ωB97X-D3(BJ) gives gaseous C2F5COF⁻ (doublet, anion of: pentafluoropropionyl fluoride) a zero-point energy of 0.977 eV. B2GP-PLYP-D3(BJ)//ωB97X-D3(BJ) gives the dissociative attachment process e + SnCl3 → Cl + SnCl2⁻ in the gas phase (remark: not checked against measurements) an E_th (thermochemical, 0 K) of 0.18 eV. r2SCAN with HSE06 band edges gives Ta on Ge's site in zinc-blende GeSi in F-43m (remark: a charge may not be stable) a most positive stable charge state of 1 e. HISS predicts that O-deficient site (V_O) with 2 H added, close to the a-Al2O3/a-InGaZn4O7 interface (a-InGaZn4O7 side of interface 1, d = 2.2 Å) (remark: one site in one model; a lower structure may be missing; the passivant doesn't stay bonded at the defect; includes a wider rearrangement of the stack; not checked against measurements) has a binding energy of 2 H relative to free atoms (positive = bound), with the Fermi level at the valence band maximum of amorphous InGaZn4O7 of 10.68 eV and a total energy gain from adding 2 free H atoms, with the Fermi level in the middle of the gap of amorphous InGaZn4O7 of 7.29 eV. PBE0-D3(BJ)//ωB97X-D3(BJ) predicts that the gas-phase dissociation Te(NMe2)2 → Te(NMe2) + NMe2 (remark: not checked against measurements) has a BDE at 0 K of 1.64 eV. RPBE on rescaled r2SCAN geometries gives a freestanding NW (wire axis ∥ [100], D = 0.44 nm) of W in Im-3m, No. 229 (periodic cell containing 3 atoms) (remark: not checked against measurements) an E − E_bulk per atom at 0 K of 3.038 eV atom⁻¹ and an excess energy per unit nominal surface area at 0 K of 3.29 J m⁻². PBEsol gives Ta(110) with Ga in a quarter of its top layer (remark: the added element's arrangement is assumed) a work function of 4.47 eV. DD-r2SCAN predicts that Pb on Si's site in α-quartz SiO2 in P3221 (net spin 0 μB at charge 0 and 1 μB at charge -1) (remark: such values missed their lab check) has an E_em^vert (e⁻ capture, initial q = 0) of 2.54 eV, a vertical photoionization energy for electron emission from charge state -1 of 5.89 eV, a vertical emission energy for radiative hole capture at charge state -1 of 4.69 eV and a vertical valence-band-to-defect transition energy, initial charge 0 of 8.04 eV.